Simulation summary

| formula | space group | case | theory | result |
|---|---|---|---|---|
| NaTlO₂ | P6₃/mmc | neutral Na vacancy defect, 32-atom cell, from the pure elements | SevenNet-0 (machine-learned potential) | E_f 2.9 eV |
| Ga₂Al₅P₄As₃ | R3m | neutral Al on the As site (site 1 of 3), 42-atom cell | HSE06 | calculated widest band gap in the vicinity of the Fermi level 0.407 eV; calculated ε(lowest unoccupied) − ε(highest occupied) 0.000 eV |
| Sb2STe2 | R-3m | - | r2SCAN+D3(BJ) | formation enthalpy -0.2 eV/atom |
| Pb₂SnMgTeS₃ | P1̄ | - | HSE06 | ρ 6.193 g cm⁻³; avg. NN distance rNN 2.766 Å; a 7.420 Å; unit-cell parameter b 8.245 Å; c 8.282 Å; average bond length from Te to its 6 closest atoms 3.054 Å |